rhombohedral Rh-Co compound Rh3Co4 (No. 166), (11-20) surface, 5.2 Å film
functional: GAM
remark: doubtful: it includes the strain energy of another functional's geometry
surface energy σ: 2.3 J/m2